DFT results

Calculations on the reaction SH* → S* + H* (decomposition of an adsorbed fragment; the group's H moves to a surface Sb atom that is three or more bonds from its site, and its S atom bonds to a surface Sb atom that is bonded to its site) at two bonded surface atoms (Ga-SH and Sb-H) on otherwise clean GaSb(110) surface (1.58 nm² cell) with HSE06-D3(BJ)//r²SCAN+rVV10 (remark: not checked against measurements) yield a reaction energy, E(products) − E(reactants) of 1.86 eV and a ΔE to the best-site product found of 0.69 eV.
With optB88-vdW//rev-vdW-DF2, we obtain for SiH2Cl2* → SiH2Cl* + Cl* on CoSi2(111), Si-terminated, 1.8 PF3 nm⁻² precoverage (1.12 nm² cell) (remark: not checked against measurements) an energy of reaction with all species adsorbed separately of -0.46 eV.